First-principles data

tellurium (Pm3̄m), at a pressure of 1.5 GPa
functional: HSE
density of states within about 0.2 eV of the Fermi level: 0.453 states/eV per atom
mean Fermi velocity: 18.97 10⁵ m/s

Pt₇Sn (Fm3̄m)
functional: GGA-PBEsol
density of states within about 0.2 eV of the Fermi level: 1.104 states/eV per atom
shear modulus (Hill average): 60.20 GPa
Young's modulus (Hill average): 167.6 GPa
elastic constant C11: 322.6 GPa
elastic constant C12: 225.2 GPa
elastic constant C44: 69.37 GPa

AgBr₄ (C2/m)
functional: LAK
remark: doubtful
density of states within about 0.2 eV of the Fermi level: 0.470 states/eV per atom

WCo₄Al₅ (P4/mmm)
functional: AM05
density of states within about 0.2 eV of the Fermi level: 0.583 states/eV per atom
largest spin moment on one atom: 0.000 μB